First-principles data

[r2SCAN meta-GGA] YMoO4 (I4_1/amd): electronic DOS in a window of about ±0.4 eV centered on the Fermi energy = 0.326 states/eV per atom, spin polarization ratio near the Fermi energy = 94.65 %, highest spin moment of any atom = 0.508 Bohr magnetons